First-principles data

YFeCu (space group Imma), (001) plane strained biaxially by +2% by GGA-PBE => V/N 16.8 Å^3/atom
2H-WTe2 (space group P6_3/mmc) by PBE0 => calculated direct gap E_g,dir 2.177 eV
Mg3EuGe3 (space group Cmcm) by PBE+U => V/N 23.2 Å^3/atom
Ba2ZrTiS6 (space group P-3m1), (11-20) plane strained biaxially by -1.2% by PBE0 => calculated band gap 0.73 eV
WMo (space group Cmme), -1% biaxial strain in the (010) plane by GGA-PBE => lowest optical phonon frequency at Γ (imaginary shown as negative) 107.2 cm-1
Fe2PtNi5 (space group Pmmm) by EAM (force field) => lowest optical phonon frequency at Γ (imaginary shown as negative) 111.6 cm-1
HfSSe (space group P3m1) by HSE06 => calculated direct gap E_g,dir 2.468 eV
TiNbN2 (space group P4/mmm), -1% uniaxial strain parallel to [110] by GGA-PBE => V/N 10.1 Å^3/atom
Ni3In4 (space group I4/mmm) by LDA => V/N 15.8 Å^3/atom
InGa4AlN6 (space group P3m1) by MACE-MPA-0 (machine-learned potential) => VRH shear modulus G 91.50 GPa, Young's modulus E in the Hill approximation 229.4 GPa, elastic stiffness c11 293.9 GPa, elastic stiffness c12 101.5 GPa, elastic stiffness c13 67.63 GPa, elastic stiffness c33 333.4 GPa
scheelite-type KO4I by GGA-PBEsol (remark: without LO-TO splitting) => highest-frequency Γ mode without LO–TO splitting 825 cm-1
ZrTa2WC4 (space group Cmmm), +3% biaxial strain in the (010) plane by WC => V/N 11.8 Å^3/atom